[r2SCAN] Zr3P(310) surface (I-4, tetragonal): work function = 3.79 eV